First-principles data

TiNbRu2 in Fm-3m, (110) surface, 6.6 Å film | optB88-vdW | density of states within about 0.2 eV of the Fermi energy 0.731 states/eV per atom
PtSi$_{2}$C$_{2}$Sn(0 1 0) in Imm2, No. 44, t$_{film}$ = 8.1 Å | DFT (PBE) | vacuum work function 4.97 eV